DFT results

LC-ωPBE-D3(BJ)/SMD//B3LYP-D4 predicts that the reaction Si(OH)$_3$(OB(OH)$_2$) + H$_2$O$_2$ → B(OH)$_3$ + Si(OH)$_3$(OOH) in aqueous solution (in pure water, 1 M undissociated molecules, continuum solvation only) (remark: checked against only a few measurements) has a ΔG at 25 °C of 15.5 kJ/mol.